Task: estimate the HSE06 hybrid DFT result for CrF2 in Pbca.
Answer: thermal-conductivity-weighted median phonon mean free path at 300 K from HSE06 BTE calculations 6.9 nm and HSE06-BTE ratio of four-phonon to total scattering for heat-conducting modes at T = 300 K 17.4 %

Q: What does HSE06 hybrid DFT give for wolframite-type NiWO4?
A: The thermal-conductivity-weighted median phonon mean free path at 300 K from HSE06 BTE calculations is 30.4 nm, the HSE06-BTE ratio of four-phonon to total scattering for heat-conducting modes at T = 300 K is 3.8 % and the HSE06 isotope effect P = κ_pure/κ_nat − 1 on the lattice thermal conductivity at 300 K is 0.8 %.

Q: What does HSE06 hybrid DFT give for rubidium manganese oxide (RbMn4O8) in C2/m, No. 12?
A: The thermal-conductivity-weighted median phonon mean free path at 300 K from HSE06 BTE calculations is 20.5 nm and the HSE06-BTE ratio of four-phonon to total scattering for heat-conducting modes at T = 300 K is 6.2 %.

Q: What does HSE06 hybrid DFT give for LiAlSi7As2 in P-3m1, No. 164?
A: The thermal-conductivity-weighted median phonon mean free path at 300 K from HSE06 BTE calculations is 66.5 nm and the HSE06-BTE ratio of four-phonon to total scattering for heat-conducting modes at T = 300 K is 8.5 %.

Task: estimate the HSE06 hybrid DFT result for Cu2FeSiSe4 in I-42m, No. 121.
Answer: thermal-conductivity-weighted median phonon mean free path at 300 K from HSE06 BTE calculations 124.3 nm and HSE06-BTE ratio of four-phonon to total scattering for heat-conducting modes at T = 300 K 13.9 %

Q: What does HSE06 hybrid DFT give for Co4Cr2O9 in P321?
A: The thermal-conductivity-weighted median phonon mean free path at 300 K from HSE06 BTE calculations is 148.7 nm and the HSE06-BTE ratio of four-phonon to total scattering for heat-conducting modes at T = 300 K is 1.1 %.

Q: What does HSE06 hybrid DFT give for Mg4CuAg3Sb4 in P-43m?
A: The thermal-conductivity-weighted median phonon mean free path at 300 K from HSE06 BTE calculations is 25.4 nm and the HSE06-BTE ratio of four-phonon to total scattering for heat-conducting modes at T = 300 K is 18.2 %.

Task: estimate the HSE06 hybrid DFT result for zinc nickel oxide (ZnNi9O10) in P-1, No. 2.
Answer: thermal-conductivity-weighted median phonon mean free path at 300 K from HSE06 BTE calculations 84.7 nm, HSE06-BTE ratio of four-phonon to total scattering for heat-conducting modes at T = 300 K 6.1 % and HSE06 isotope effect P = κ_pure/κ_nat − 1 on the lattice thermal conductivity at 300 K 2.4 %

Q: What does HSE06 hybrid DFT give for Mg13Se7S6 in R-3m, No. 166?
A: The thermal-conductivity-weighted median phonon mean free path at 300 K from HSE06 BTE calculations is 16.3 nm, the HSE06-BTE average κ_lat at 300 K with no isotope scattering is 4.21 W/m-K and the HSE06-BTE ratio of four-phonon to total scattering for heat-conducting modes at T = 300 K is 11.3 %.